Calculations on K substituting for Ga in wurtzite GaN (charge +1, spin 3/2, about Cs symmetry, nucleus: Ga with 4 N at 1.93 to 1.95 Å, 1.95 Å from the atom with the most spin) with r²SCAN on HSE06 geometries (remark: a state with opposed spins is lower; the ground state is unsure) yield a ⁶⁹Ga quadrupolar coupling constant C_Q of 18.8 MHz and a ∫(ρ↑ − ρ↓) dV over the atom's Voronoi cell of -0.009 electrons.
With PBEsol on HSE06 geometries, we obtain for Br substituting for O in β-Ga2O3 in C2/m (charge +2, spin 1/2, on the O site with 3 Ga at a mean 1.91 Å, about C1 symmetry, nucleus: Ga with 5 O at 1.90 to 2.05 Å and 1 Br at 2.64 Å, 4.91 Å from the atom with the most spin) (remark: this charge is never the stable one) a ⁶⁹Ga quadrupolar coupling constant C_Q of 14.9 MHz and a ∫(ρ↑ − ρ↓) dV over the atom's Voronoi cell of 0.012 electrons.
Calculations on Co on Ga's site in InGaZnO4 in P2/m (Ga and Zn ordered in rows, charge -1, spin 3/2, about Cs symmetry, nucleus: Ga with 5 O at 1.85 to 2.20 Å, 3.31 Å from the atom with the most spin, mean of 2 alike) with HSE06 (remark: the sign means little, as η is near 1) yield a ⁶⁹Ga quadrupolar coupling constant C_Q of -16.1 MHz and an EFG asymmetry (V_xx − V_yy)/V_zz of 0.99.
With DD-PBE0 on HSE06 geometries, we obtain for a Ga–Be defect pair (Ga_Si–Be_Si) in 4H-SiC (4H polytype, charge 0, spin 1/2, on the hexagonal site of Si and the hexagonal site of Si, about C1 symmetry, nucleus: Ga with 4 C at 1.97 to 2.09 Å, part of the defect, 3.57 Å from the atom with the most spin) (remark: not fully relaxed; probably depends on the cell's size) a ⁶⁹Ga quadrupolar coupling constant C_Q of 36.2 MHz and a ∫(ρ↑ − ρ↓) dV over the atom's Voronoi cell of 0.004 electrons.
With PBEsol on HSE06 geometries, we obtain for a Ga–C defect pair (Ga_Al–C_O) in alpha-Al2O3 (charge -1, spin 1/2, about C1 symmetry, nucleus: Ga with 1 C at 1.86 Å and 5 O at 1.92 to 2.20 Å, part of the defect, 1.86 Å from the atom with the most spin) a ⁶⁹Ga quadrupolar coupling constant C_Q of -54.7 MHz and a ∫(ρ↑ − ρ↓) dV over the atom's Voronoi cell of 0.016 electrons.